Computed values

Within vdW-DF3-opt2, a slab model of the (100) surface of GeIrLa$_2$ (slab thickness of about 11 Å, indexed in the ordered cell, La atoms nearest the surface replaced with Sc) is found to have a vacuum work function of 3.64 eV.
Pb$_{Sn}$ in Ge$_3$Si$_3$Sn$_2$ [Amm2] (1 out of 8) was studied in hybrid DFT (HSE06) (remark: doubtful: it includes the strain energy of another functional's geometry), where its energy of substitution equals 0.67 eV.